First-principles data

When WZrLi2O6 [R3] is calculated with hybrid DFT (HSE06), the computed band gap is 4.73 eV.

We ran hybrid DFT (HSE06) on Cr7Mg16N24S [Pm] and found that its computed band gap is 1.35 eV.

When Al3O3N [R-3m] is calculated with DD-RSH-CAM, the computed band gap is 7.31 eV.

We ran hybrid DFT (HSE06) on MoW12Sc7O48 [P1] and found that its computed band gap is 2.75 eV.